| Formula | Space group | Case | Method | Remark | Result |
|---|---|---|---|---|---|
| pyrite-type PdN2 | Pa-3 | Ru substituting for Pd, 1 in 16 | optB88-vdW | doubtful: it includes the strain energy of another functional's geometry | energy of substitution -0.08 eV |
| Ge2BiSb3Te8 | Pm | - | rev-vdW-DF2 | - | formation enthalpy -0.13 eV atom⁻¹ |
| FeTeO3F | P21/c | (001) surface, 12.3 Å film | r2SCAN+rVV10 | not the ground state | maximum site-projected spin moment 3.960 μ_B |
| (1 0 0) Hf2Rh2In surface | P4/mbm | 3.8 Å film | HSE06 | - | E_vac − EF 4.24 eV |
| HfAu6In | C2/m | point defect Vac_Au^0 (next to 8 Au, 1 Hf and 3 In), 32-atom cell | r2SCAN+SOC | - | density of states within about 0.4 eV of the Fermi energy 0.268 states/eV per atom |
| Sc8C2TeSeS2 | C2/m | - | mTASK | - | density of states within about 0.4 eV of the Fermi energy 0.488 states/eV per atom |
| PdPtNiTe6 | P312 | - | LAK | - | density of states within about 0.4 eV of the Fermi energy 0.434 states/eV per atom |
| Ta3W5 | P4/mmm | - | HSE06 | - | computed Eg 0.00 eV |